- titanium disilicide (TiSi2), (001) slab, thickness ≈ 11 Å, Zr substituted for the outermost Ti: DFT (LDA) vacuum work function 3.56 eV
- ZrGeTe (P4/nmm), (100) face, film thickness 7.7 Å: DFT-PBEsol vacuum work function 4.34 eV
- aluminum diboride (AlB2), (10-11) slab, thickness ≈ 12 Å, Zr substituted for the outermost Al: DFT-PBE vacuum work function 3.85 eV
- ordered W0.6Mo0.4 (C2/m), (100) face, film thickness 7.0 Å: DFT-PBE vacuum work function 3.67 eV